Computed values

Compound  Symmetry  System  Theory  Remark  Result
4H-SiC  -  Ca_{Si}, 4H polytype, charge 0, spin 1, on the quasi-cubic site of Si, about Cs symmetry, nucleus: Si with 4 C at 1.86 to 1.91 Å, 1.86 Å from the atom with the most spin, mean of 4 alike  PBEsol on HSE06 geometries  -  local spin population from Voronoi analysis 0.008 electrons
monoclinic HfO2(-111) hydroxylated to 2.3 bridged and 2.3 terminal OH groups/nm²  -  O atom (bonded to S; accepting an H bond from O) of intact adsorbed SOCl2, coverage 0.76 × 10¹⁴ cm⁻²  PBEsol ΔSCF on r²SCAN+rVV10 geometries  not checked against measurements; partly dissociated, with a bond stretched by over 18%; at best metastable, as a reacted form is lower  O 1s XPS chemical shift referenced to the O atom bonded to S in the free SOCl2 molecule -2.41 eV
HfZrO4  Pc  Al on Zr's site next to N on O's site, polar orthorhombic phase, Hf and Zr in alternate (001) planes, charge +3, spin 1/2, on the O site with 1 Hf and 2 Zr at a mean 2.11 Å, about C1 symmetry, nucleus: Hf with 7 O at 2.10 to 2.25 Å, 3.17 Å from the atom with the most spin  DD-PBE0 on HSE06 geometries  the isotropic part lacks core polarization  isotropic hyperfine coupling constant of ¹⁷⁷Hf 13.1 MHz; dipolar ¹⁷⁷Hf hyperfine coupling constant T (A∥ = a_iso + 2T) 1.32 MHz
clean Mo(110) surface  -  gain peak (mostly the C-O stretch of O bonded to C and Mo) in the infrared difference spectrum (after less before, reacting groups only, field normal to the surface, 20 cm-1 line width) of the step W(CO)6 → W(CO)5* + CO*, 1.1 nm² supercell  r²SCAN+rVV10  such values missed their lab check in r2SCAN+rVV10; the product may have lower forms  harmonic wavenumber 1277 1/cm
aqueous [WO2(C2HO4)(C2O4)(OH)]²⁻  -  distorted octahedral, singlet, ligand bound by 3 carboxyl O, protonated at carboxyl O; ligand, in any protonation state: oxalate  B3LYP-D4/C-PCM with no outer waters  -  maximum harmonic vibrational wavenumber 3586 1/cm
β-Si3N4 (0001) with 6.0 NH2 and 6.0 NH per square nanometre, in which 4.0 NH2 per square nanometre have been exchanged for F  -  one impact of a neutral 50 eV Ar atom, normal incidence, impact parameters 1.43 Å to F (0.2 Å deep) and 1.64 Å to H (0.8 Å deep), slab at 0 K, depth measured from the topmost host atom, positive inward  r²SCAN molecular dynamics  one trajectory, not a mean  projectile kinetic energy at 33.7 fs 6.17 eV; projectile kinetic energy at 74.9 fs 1.97 eV; projectile kinetic energy at 164.5 fs 0.44 eV; projectile kinetic energy at 238.1 fs 0.92 eV; projectile kinetic energy at 312.4 fs 1.92 eV
ferroelectric LiNbO3  -  Cd_{Li}  HSE06  a further charge may be stable; this method missed its lab check  highest stable charge state 1 e; minimum stable charge q_min 0.00 e
silicon (100) surface in the 2×1 reconstruction with one chlorine atom bonded to each dimer atom  -  surface Cl atom (with no bond; accepting an H bond from O; 1.0 Å below the adsorbate-free surface's top heavy atom) beside reacted BuPO3H2 (bonded to the surface, from which Cl came loose), coverage 0.42 × 10¹⁴ cm⁻²  PBEsol ΔSCF on r²SCAN+rVV10 geometries  its lab check passed, but had no case like this; other products may be lower  Cl 2p3/2 binding energy (referenced to the vacuum level of the adsorbate-free surface, calibrated to one measured line) 203.05 eV
OH-terminated α-cristobalite SiO2(101) with 4.9 single Si-OH groups per nm²  -  band of the bend of OH bonded to Si (mixed with the Si-O stretch of OH bonded to Si; one mode per cell) at the reacting site before the step O-SiH3* + H2O → O-SiH2(OH)* + H2 (earlier: SiH3(NiPr2) binds at O-H and loses NiPr2 as HNiPr2), 1.6 nm² supercell  r²SCAN+rVV10  -  contrib. of named motion to band 61 %
corundum (Al2O3)  -  Cr_{Al}, charge -2, spin 5/2, about C3 symmetry, nucleus: Al with 6 O at 1.78 to 2.02 Å, 3.01 Å from the atom with the most spin, mean of 3 alike  r²SCAN on HSE06 geometries  -  ²⁷Al quadrupolar coupling constant -5.84 MHz; local spin population from Voronoi analysis 0.009 electrons
alpha-GaN  -  (N_{i} + Si_{Ga}) complex, charge +1, spin 1/2, about Cs symmetry, nucleus: Ga with 4 N at 1.93 to 1.95 Å, 4.55 Å from the atom with the most spin, mean of 2 alike  r²SCAN on HSE06 geometries  the isotropic part lacks core polarization; in a test radical the isotropic part was over 25% off the all-electron value  ⁶⁹Ga isotropic hyperfine coupling 8.26 MHz; axial hyperfine coupling constant b of ⁶⁹Ga (with A∥ = a + 2b) 1.69 MHz
(100) face of MgO with no adsorbed species  -  one impact of a neutral 50 eV Ar atom, incident along the normal, on a line that passes 0.62 Å from O at the top and 1.48 Å from Mg at the top, slab at 0 K  r²SCAN molecular dynamics  one trajectory, not a mean  kinetic energy of all atoms neither sputtered nor reflected at the end of the run (351 fs) 8.68 eV; potential-energy increase ΔE_p in the final frame, at 351 fs 22.11 eV; energy lost to the surrounding solid (modeled as damping) by the end of the simulation at 351 fs 16.97 eV
Ge(111) surface with each topmost Ge atom bonded to one H atom  -  etch step (*Ge)SiI3 + H(g) → *Ge• + SiHI3(g) (H• breaking the last Si-Ge back bond, from the Si side), 1.25 nm² supercell  rev-vdW-DF2//r²SCAN+rVV10  not checked against measurements  E_ads = E(surface + reactant) − E(surface) − E(reactant) -0.09 eV; energy of the separated products relative to the separated reactants -0.95 eV; reaction energy from separated reactants to adsorbed products -1.42 eV; desorption energy of the gas-phase product 0.47 eV
homogeneous gas-phase protolytic reaction between Mo(OH)Cl4 and H2O producing Mo(OH)2Cl3 and HCl  -  -  transition-state theory with Eckart tunneling on PW6B95-D3(BJ)//ωB97X-D3(BJ)  the same calculation in ωB97M-V missed its lab check on rates  log10 of the high-pressure-limit rate constant (cm³ molecule⁻¹ s⁻¹) at 100 °C -16.1; log10 of the high-pressure-limit rate constant (cm³ molecule⁻¹ s⁻¹) at 200 °C -15.6; log10 of the high-pressure-limit rate constant (cm³ molecule⁻¹ s⁻¹) at 300 °C -15.3; log10 of the high-pressure-limit rate constant (cm³ molecule⁻¹ s⁻¹) at 400 °C -15.0
hydroxylated bixbyite In2O3(111) with 3.4 bridging OH/nm²  -  reaction O-H* + Sn(tBu)(NMe2)3 → O-Sn(tBu)(NMe2)2* + HNMe2 (first ligand exchange), surface cell area 1.78 nm²  RPBE//r²SCAN+rVV10  not checked against measurements  adsorption energy before reaction, E(adsorbed) − E(separated) 1.34 eV; overall reaction energy, from separated reactants to separated products 0.33 eV; reaction energy from separated reactants to separated products, best site found -0.05 eV; reaction energy from separated reactants to adsorbed products, before desorption 0.78 eV; desorption energy of the gaseous product -0.45 eV
amorphous GeSe  -  reaction Ge-Se + CH3OH → Ge-OCH3 + H-Se of one molecule with one Ge-Se bond, at one 2.36 Å bond picked for a low transition state, with the attacked Ge bonded to 4 Se, and the leaving Se to 2 Ge at an angle of 97° to the bond, with the molecule beside it, before it reacts  r²SCAN+rVV10  a learned potential made the glass  distance of the departing selenium atom from the attacked germanium atom 2.35 Å; distance of the molecule's oxygen atom from the attacked germanium atom 3.68 Å; O–H distance (O from the molecule, H the transferred atom) 0.98 Å; Se(leaving)–H(transferred) distance 3.99 Å
an As vacancy with added H near the interface of Al2O3 on As-terminated In0.5Ga0.5As(001)  -  1.1 Å into the In0.5Ga0.5As from interface 1, the upper As-terminated (001) face of In0.5Ga0.5As against Al2O3  HISS  one site in one model; its depth differs with its charge; not checked against measurements  E_bind of H (isolated-atom reference, positive = stable against loss of the atom), same charge 0 with and without the atom 2.59 eV
V_O + 2 F near the amorphous HfO2/amorphous SiO2 interface, model 2  -  d_int = 0.3 Å (in a-HfO2, from interface #1)  r²SCAN  one site in one model; a lower structure may be missing; not checked against measurements  energy of reaction for passivation, atoms referenced to F2 molecules, Fermi energy at midgap of a-HfO2 (negative = exothermic) -8.92 eV; reaction energy of defect + 2 HF → passivated defect + H2 (negative if exothermic), Fermi level at mid-gap of amorphous HfO2 -3.28 eV
reaction Al(iPr-amd)(C2H5)2* → Al(C2H5)2* + iPr-amd* on Al/Cu-terminated θ-CuAl2(101)  -  iPr-amd: N,N'-diisopropylacetamidinate  rev-vdW-DF2  this method puts whole depositions too far uphill  Δ_rE for separately adsorbed species -0.04 eV
hydrogen diffusion along the Σ5 (210)[001] symmetric tilt grain boundary in fcc iridium  -  -  r²SCAN  this method missed its lab check  E_m(H_i) along [001] 0.49 eV; E_m(H_i) along [1-20] 0.50 eV
the gas-phase ligand exchange Nb(CH3)2Cl3 + Al(CH3)3 → Nb(CH3)3Cl2 + Al(CH3)2Cl  -  -  ωB97X-D3(BJ)  -  length of the new niobium–carbon bond in the first reaction product 2.13 Å; MBO(Nb–C) for the new bond in the first product 1.13; Hirshfeld charge q(Nb) in the first product 0.79 e; distance between the newly bonded Al and Cl atoms in the second product 2.11 Å; Mayer bond order (MBO) of the newly formed Al–Cl bond in the second product 1.14; net charge on Al in the second product from Hirshfeld population analysis 0.58 e
amorphous Ga-Zn-O with Ga:Zn = 1:2  -  O atom (neighbours Ga at 1.85 Å (which has 4 O), Ga at 1.92 Å (4 O), Zn at 1.96 Å (4 O); 2.76 Å from the defect) at an O vacancy (charge 0; the missing O was bonded to 2 Ga and 1 Zn; nearest metals Zn at 1.5 Å, Ga at 1.9 Å, Ga at 2.4 Å, Zn at 3.2 Å and Zn at 3.4 Å)  LAK ΔSCF on r²SCAN geometries  not checked against measurements; a learned potential made the glass  core-electron binding energy shift ΔCEBE of O 1s from the O mean in the defect-free film 0.49 eV
TiC(100) at zero adsorbate coverage  -  etch step CF4(g) → CF3 (near the surface, with no covalent bond to it) + F (on 1 Ti) (CF4 breaking its C-F bond), surface unit cell of 1.21 nm²  r²SCAN+rVV10  -  F-C separation at the saddle point (bond broken in the reaction) 1.99 Å; lower-bound estimate of the imaginary harmonic frequency at the transition state 368 1/cm
O-site vacancy in 1:2 In:Zn amorphous oxide (cation atomic ratio)  -  156-atom model no. 5  HSE06 + transition-state theory with r²SCAN prefactors  a learned potential made the glass; not checked against measurements; corrected for the glass's own relaxation  log10 D (cm²/s) at 100 °C, q = +2 -19.9; log10 D (cm²/s) at 200 °C, q = +2 -15.7; log10 D (cm²/s) at 300 °C, q = +2 -12.9; log10 D (cm²/s) at 400 °C, q = +2 -11.0
SnS-type monolayer of Pb2STe (Pb and S above, Pb and Te below)  -  homogeneous polarization reversal with the lattice held fixed, at the saddle point  r²SCAN+rVV10  not checked against measurements  shortest Pb-S bond distance (Pb coordination number 5) 2.67 Å; maximum Pb–S bond length for Pb with coordination number 5 3.51 Å; shortest Pb-Te bond distance (Pb coordination number 5) 2.99 Å; maximum Pb–Te bond length for Pb with coordination number 5 3.22 Å
wurtzite AlN  P63mc  Hf on Al's site next to Si on Al's site, charge -1, spin 1/2, about Cs symmetry, nucleus: Hf with 5 N at 2.00 to 2.93 Å and 1 Si at 2.58 Å, part of the defect and with the most spin  DD-PBE0 on HSE06 geometries  -  local spin population from Voronoi analysis 0.367 electrons
homogeneous gas reaction Sn(CH3)4 + CH3 → Sn(CH2)(CH3)3 + CH4 (abstraction route)  -  -  ωB97X-D3(BJ)  -  first reactant's reacting C–H bond length 1.10 Å; C–H Mayer bond order in the first reactant (reacting bond) 0.95; Hirshfeld charge of Sn in the first reactant 0.52 e; Hirshfeld atomic charge of the carbon at the reaction centre in the first reactant -0.26 e
monoclinic ZrO2  P21/c  Te on O's site, charge -1, spin 1/2, on the O site with 3 Zr at a mean 2.09 Å, about C1 symmetry, nucleus: O with 4 Zr at 2.11 to 2.28 Å, 2.11 Å from the atom with the most spin  HSE06  -  ¹⁷O isotropic hyperfine coupling constant 2.00 MHz; A_dip(¹⁷O) (A∥ = A_iso + 2A_dip) -6.55 MHz; e²qQ/h for ¹⁷O -0.54 MHz; EFG asymmetry parameter η 0.39; local spin population from Voronoi analysis 0.069 electrons; PAW-sphere p spin population of the atom 0.013 electrons
surface reaction Al(CH3)3Cl(ads) + Rh(PF3)2(ads) → Rh(CH3)(PF3)2(ads) + Al(CH3)2Cl(ads) on Rh(100)  -  -  rev-vdW-DF2  this method missed its lab check; a ligand is bound by another atom than usual; only an estimate, as no saddle converged  reaction barrier referenced to the separately adsorbed reactants 0.60 eV
amorphous In-Ga-Zn-O (In:Ga:Zn = 4:1:1)  -  O atom (bonded to 2 In and 1 Ga; 3.77 Å from the defect) at interstitial H (charge -1; as a hydroxyl; nearest metals In at 2.6 Å, In at 2.7 Å, In at 2.7 Å, In at 3.0 Å and In at 3.1 Å)  r²SCAN  not checked against measurements; a learned potential made the glass; it may ionize in a larger cell; metals trap two of the electrons, and in HSE06 such forms are almost never as stable as charge +1; without the cell's charged background, about 0.2 eV higher per unit of positive charge; with the core hole its sign may differ  initial-state O 1s core-level shift (CLS) from the mean O binding energy in the defect-free film 0.20 eV; O 1s binding energy shift in the initial-state approximation, relative to the same atom without the defect -0.12 eV
gaseous SnH3Ph  -  name: trihydrido(phenyl)tin  G0W0@ωB97X-D3(BJ)//ωB97X-D3(BJ)  not checked against measurements  negative of the energy of occupied level 14 relative to vacuum, counted from the highest, degenerate levels grouped 26.4 eV
the gas-phase reaction Sr(allyl)2 → Sr(allyl) + allyl  -  -  a collision-limit estimate on CCSD(T)//PBE0-D3(BJ)  not checked against measurements; the program warned about an electronic state  upper-limit estimate of log10(k_∞ / s⁻¹) at T = 400 °C 0.8